hybrid DFT (HSE06) run on monazite cerium phosphate finished: elastic stiffness c33 = 168 GPa, elastic stiffness c44 = 50.8 GPa, elastic stiffness c66 = 47.6 GPa